Crystal, Symmetry, Case, experiment, Method, Remark, Magnetic moment per atom [μB/atom]
CuFCl, F-43m, -, -, r2SCAN, -, 0.33
La2CoTiO6, P4/mmm, -, -, PBEsol, doubtful, 0.06
K2Sb2Co2O7, C2/m, -, -, r2SCAN, -, 0.00
NiCoPt2, Cmmm, -, -, PBEsol, -, 0.83
Zr2VRu3Si3, Amm2, -, -, TPSS, -, 0.16
rock-salt CrN, Fm-3m, -, -, PW91+SOC, not the ground state, 1.21
VCrCl6, -, 2D form, -, PBEsol, -, 0.62
MnFeNi2, I-4m2, uniaxial strain ∥ [100]: -1.5%, -, PBEsol, "not the ground state; doubtful: the cells may be in different spin or electronic states, so their differences needn't come from the stated change", 1.76
CrMnO4, Cmmm, under 5 GPa pressure, "Mn0.5Cr0.5O2 (alloy, orthorhombically distorted rutile, CaCl2 type, Pnnm) at ambient pressure: saturation moment per atom = 0.107 μB", r2SCAN, -, 0.17
LiMnO2, P2/c, -, -, rSCAN, -, 0.00
thortveitite-type Mn2P2O7, -, -0.5% (100) biaxial strain, -, AM05, -, 0.91
CoNi4Cu5, P-6m2, -1.5% (0001) biaxial strain, -, AM05, -, 0.16
Pr3AlC, Pm-3m, -, -, PBE, -, 1.23
B19 TiAu, Pmma, -, -, PBE, -, 0.45
KCoF3, P4/mmm, -, -, AM05, -, 0.00
Mn2PCl, Cm, +2.4% (001) biaxial strain, -, PBEsol, -, 0.00
ordered CoGe0.5Si0.5, P4/mmm, lattice parameters set to Ru2GeSi values, -, SCAN, -, 0.46
WReS4, P-6m2, under 3 GPa pressure, -, PW91, -, 0.00
MoSn3S8, R-3m, -, -, WC, not the ground state, 0.14
Mn3Co3Sn2, Amm2, -, -, LDA, -, 1.22
Sr5MgV3O12, P31m, -, -, r2SCAN, -, 0.14
MnAl4O7, C2/c, -, -, r2SCAN, -, 0.00
Tl2PdFeF7, Imma, -, -, PBE+U, -, 0.27
VHf2Se6, P-3m1, -, -, PBEsol, -, 0.12
LaFeO3, Pm-3m, -, "LaFeO3 (orthorhombic perovskite, Pnma): saturation moment per atom = 0.0088 μB (single crystal, in a saturating field, weak ferromagnetic moment of canted antiferromagnet)", PBEsol, -, 0.54
Sr2TiRuO6, P4/mmm, -, -, PBEsol, -, 0.01
CuZn2CdO4, Pm, -, -, PBEsol, -, 0.12
MnFeGa4O8, F-43m, uniaxial strain ∥ [110]: -3.6%, -, r2SCAN, not the ground state, 0.65
ZnFeO2, P4/mmm, lattice parameters set to CdFeO2 values, -, PBEsol, -, 0.82
FeZn7Ge4O16, P-1, -, -, PBE+U, -, 0.14
ordered MnSe0.5Te0.5, R3m, "AFM, alternating (0001) planes", -, PBEsol, -, 0.00
Hf3VS8, P-3m1, +2% (0001) biaxial strain, -, rVV10, -, 0.08